Calculated properties

Task: estimate the a mean-field microkinetic model on RPBE//rev-vdW-DF2 (worse than guessing on published processes) result for ruthenium deposition on Ru(0001) by thermal ALD cycles of a CpRu(CO)2(CH2CH3) dose, exposure to O₂ and a final CH₃OH step (doses: 10 Pa for 2 s then 100 Pa for 10 s then 100 Pa for 10 s, with 5 s purges) (remark: this model missed its lab check; the model has no sink for the precursor's carbon, so any that stays limits growth; no growth of Ru, with solid RuO2 favoured; that may be false, as this functional puts deposition too far uphill).
Answer: net Ru loading per cycle at T = 100 °C 0.00 atoms/nm² and net Ru loading per cycle at T = 200 °C 0.00 atoms/nm²